Ba2OTe (P4/nmm), K on Ba's site, site 2a at 0.75 0.25 0 by DD-RSH-CAM (remark: further charges may be stable) → E(0/1-) - E_VBM 0.51 eV, E_CBM - E(0/1-) 2.69 eV
α-quartz silicon(IV) oxide (P3221), substitutional arsenic impurity at the silicon site (AsSi) by HSE06 (remark: shallow levels aren't counted) → maximum stable charge 1 e, lowest stable q -1 e